* TaIrCoAl (space group R3m), Cd substituting for Al, 1 in 8: MACE-MPA-0 (machine-learned potential) substitution energy 1.59 eV
* Si5C7 (space group Pm), neutral C vacancy (site 5 of 7), 24-atom cell, Si-rich: WC (remark: doubtful: it includes the strain energy of another functional's geometry) formation energy 1.74 eV